{"compound": "bare (100) face of TiN", "system": "reaction [C6H6N]* + Ru(acac)2(CO)2 → [C6H6N]Ru(acac)2(CO)* + CO (Ru(acac)2(CO)2 = bis(acetylacetonato)dicarbonylruthenium) at a full inhibitor layer of aniline (bound by aniline → C6H6N* + ½ H2; 4.5 per nm²), less one molecule per cell,, surface cell area 1.78 nm²", "method": "r²SCAN+rVV10", "Bader charge of the reacting N atom at the transition state [e]": -1.25, "Bader charge of the reacting Ru atom at the transition state [e]": 1.41, "Bader charge of the reacting C atom at the transition state [e]": 1.14}